When chalcopyrite zinc germanium phosphide is calculated with r²SCAN+rVV10, the rigidity modulus is 55 GPa and the tensile modulus is 137 GPa. Measurements on PbS (Fm-3m) find a shear modulus of 31.9 GPa (galena, 298 K, Voigt-Reuss-Hill average) and a Young's modulus of 70.4 GPa (ultrasonic pulse echo). We ran DFT-r2SCAN on galena (lead sulfide) and found that its rigidity modulus is 32 GPa and its tensile modulus is 81 GPa. When BiTl₃Au [P4₂/mnm] is calculated with DFT-r2SCAN, the rigidity modulus is 3 GPa and the tensile modulus is 10 GPa. We ran r²SCAN+rVV10 on AlEr₅ [P-62m] and found that its rigidity modulus is 25 GPa and its tensile modulus is 64 GPa.